With HSE06 hybrid DFT, we obtain for Zn₂Pb₃S₃Te₂ [No. 160] (in the Pb₃Cd₂S₃Te₂ lattice) (remark: doubtful: the cells may differ in a second way, such as a distortion that only some of them made, so their differences needn't come from the stated change) a theoretical band gap of 0.66 eV.
Calculations on In₂S₂Te [No. 9] with SCAN+rVV10 yield a hole effective mass m_h* harmonically averaged over directions of 0.543 m_0.